DFT results

r2SCAN+rVV10, without spin-orbit coupling, averaged at 300 K, over all directions run on CdMnI₄ in C2/m finished: mean hole mass = 0.99 mₑ